Compound; Symmetry; Method; K0 [GPa]
C2 Sc1 W1; R-3m, #166; DFT-r2SCAN; 270
Ba2Si (dibarium silicide); Pnma, #62; DFT-r2SCAN; 24